Task: estimate the r²SCAN+D4 result for a 2D form of AsP (No. 11) (1 layer).
Answer: cleaving energy 0.23 J/m2

Q: What does DFT-r2SCAN give for a N-for-O substitution in rock-salt ZnO (6.25% N)?
A: The calculated largest gap near EF is 1.316 eV and the calculated E_gap (HOMO-LUMO) is 0.000 eV.
Experimentally, undoped ZnO (P63mc) has a band gap of 3.2 eV (bulk).

Q: What does DFT-PBEsol give for Ni2LaO4 (No. 88)?
A: The average DOS within approximately ±0.4 eV of the Fermi level is 0.611 states/eV per atom, the spin polarisation near the Fermi level is -50.62 % and the maximum atom-resolved spin moment is 0.399 Bohr magnetons.

Q: What does DFT-HSE06 give for a Zn-for-In substitution in SnIn2La (No. 123) (1 in 16)?
A: The average DOS within approximately ±0.4 eV of the Fermi level is 0.421 states/eV per atom.